First-principles data

amorphous ternary oxide containing indium and zinc in a mole ratio of 1 to 2, O atom (bonded to 1 In and 3 Zn; 2.74 Å from the defect) at an O vacancy holding one H (charge +1; as H on metal; the missing O was bonded to 2 In and 2 Zn; nearest metals Zn at 1.9 Å, In at 2.1 Å, In at 2.2 Å, Zn at 2.7 Å and Zn at 3.4 Å) by LAK on r2SCAN geometries (remark: such values missed their lab check; a learned potential made the glass; includes a lasting rearrangement of the glass; the sign means little, as η is near 1) -> ¹⁷O quadrupolar coupling constant C_Q 1.79 MHz
bare (111)-oriented silver surface, ordered monolayer of the amine C18H39N (R-NH2 → RNH2*, R = octadecyl) by optB88-vdW on rev-vdW-DF2 geometries (remark: this kind of calculation missed its lab check; at one density or more, not every molecule is bonded to the surface) -> surface coverage that minimizes the energy per molecule (out of 3.97, 4.63 and 5.56) 5.56 molecules/nm²
monoclinic HfO2 (P21/c), Mg on Hf's site next to S on O's site, charge +1, spin 1/2, on the O site with 3 Hf at a mean 2.08 Å, about C1 symmetry, nucleus: Mg with 6 O at 2.00 to 2.47 Å and 1 S at 2.43 Å, part of the defect, 2.43 Å from the atom with the most spin by HSE06 (remark: this charge is never the stable one; the isotropic part lacks core polarization) -> ²⁵Mg isotropic hyperfine coupling constant 1.16 MHz, axial component b of the ²⁵Mg hyperfine tensor (A∥ = A_iso + 2b) -0.17 MHz
non-crystalline In–Ga–Zn oxide with [In]:[Ga]:[Zn] = 1:1:2, Zn atom (bonded to 4 O at 1.90 to 2.00 Å), defect-free, quenched sample 8 by r²SCAN (remark: such values missed their lab check; a learned potential made the glass) -> zinc-67 quadrupolar coupling C_Q -10.6 MHz, quadrupolar asymmetry parameter ηQ 0.21
Ge DB backed by three Ge atoms near the Ge(001)/SiO₂ interface, 1.1 Å into the Ge from interface 2, total charge 0, reaction: Ge-H → bare Ge + H in a nearby bond by HSE06 + transition-state theory with a kT/h prefactor (remark: one path at one site in one model; not checked against measurements) -> log10(kf/s⁻¹) with zero-point energy correction at 125 °C -11.4, log10(kf/s⁻¹) with zero-point energy correction at 400 °C -1.2
tantalum disilicide (P6₂22, #180), isolated 1.61 nm thick (10-10) slab, 23 atomic layers, both faces Si-terminated and cut 0.66 Å above the next Si layer by RPBE on rescaled r2SCAN geometries (remark: this method missed its lab check on elements' work functions) -> Φ 4.33 eV
amorphous ternary oxide containing gallium and zinc in a mole ratio of 2 to 1, O atom (bonded to 2 Ga and 1 Zn; 3.11 Å from the defect) at an O vacancy holding one H (charge +1; as H on metal; the missing O was bonded to 3 Ga; nearest metals Ga at 1.6 Å, Ga at 2.7 Å, Ga at 3.2 Å, Ga at 3.4 Å and Zn at 3.4 Å) by HSE06 on r2SCAN geometries (remark: such values missed their lab check; a learned potential made the glass; the sign means little, as η is near 1) -> ¹⁷O quadrupolar coupling constant C_Q -5.36 MHz
disilicon dinitride oxide (Cmc2₁, #36), point defect Ni_Si, charge -1, spin 3/2, about C1 symmetry, nucleus: N with 2 Si at 1.68 Å and 1 Ni at 1.88 Å, 1.88 Å from the atom with the most spin, mean of 2 alike by r2SCAN on HSE06 geometries -> quadrupolar coupling constant CQ for nitrogen-14 -1.50 MHz, Voronoi spin population of the atom 0.216 electrons